When an O atom (bonded to 1 In, 2 Ga and 1 Zn at 1.89 to 2.34 Å) in low-density non-crystalline InGaZnO4 (mass density 4.75 g/cm³) (non-defective cell, melt-quench realization 8) is calculated with HSE06 on r2SCAN geometries (remark: such values missed their lab check; a learned potential made the glass), the quadrupole coupling C_Q of ¹⁷O is 4.19 MHz.